First-principles data

Within r2SCAN, NiPtZn2 in Pmmn is found to have an optical absorption per unit volume of a small spherical particle in water between 400 and 700 nm of 19 μm²/μm³ and an optical absorption per unit volume of a small spherical particle in water between 700 and 1350 nm of 5.9 μm²/μm³.